CH3CH2OH* dissociation to CH3CHOH* and H* on the Rh(111) surface at a Cp precoverage of 1.9 nm⁻², cell cross-section 1.57 nm^2 / RPBE//rev-vdW-DF2 (remark: not checked against measurements) / reaction energy at infinite separation of the adsorbed species: 0.19 eV
reaction Al(N(CH3)2)(Me-amd)* → Al(N(CH3)2)* + Me-amd* on Al/Cu-terminated θ-CuAl2(101), Me-amd: N,N'-dimethylacetamidinate / rev-vdW-DF2 (remark: this method puts whole depositions too far uphill) / reaction energy at infinite separation of the adsorbed species: 0.36 eV